Computed values

compound, symmetry, case, theory, remark, N(E) within ~0.2 eV of EF [states/eV per atom]
Ta3MoN4, P2/m, -, HSE06, -, 0.294
V3Cu, Cmmm, "(010) surface, 9.7 Å film", LDA, -, 1.139
Ag₂LaZn₂, -, "(100)-oriented film, about 8 Å thick (on the ordered crystal's own axes), with Hg for the outermost Ag", HSE06, doubtful, 0.482
As₂B₂GaSb, "Imm2, No. 44", -, mBEEF, -, 0.059
Ti5NbAl6, Immm, "(001) surface, 11.9 Å film", r2SCAN, -, 0.737
GaHf₂Zn₂, "Cmmm, No. 65", -, rev-vdW-DF2, -, 0.456
Bi₃Ca₂In₂, -, "(001)-oriented film, about 10 Å thick ({0001} on the underlying hexagonal axes), with Cd for the outermost In", PBEsol, -, 0.603
ScHfZn2, Fm-3m, "(110) surface, 4.6 Å film", r2SCAN, -, 1.204
TaNbSn, I4mm, "(110) surface, 12.4 Å film", TASK, -, 0.706
La2RhSn4, Amm2, "(010) surface, 11.5 Å film", optB88-vdW, doubtful: the cell's symmetry or starting geometry may have kept it from a lower structure, 0.741
(010) Al₄TaTi surface, "Cmcm, No. 63", 6.1 Å film, r2SCAN, -, 0.449
(100) B₂Ti₂W surface, "P4/mbm, No. 127", 9.0 Å film, TM, -, 0.604